Computed values

When Sc2Sb (P4/nmm, #129) is calculated with r2SCAN, the bulk elastic modulus is 77 GPa.
When NaCaHoH6 (P-6, #174) is calculated with r2SCAN (remark: 4f moments left out), the magnetic moment is 0.00 μB per atom.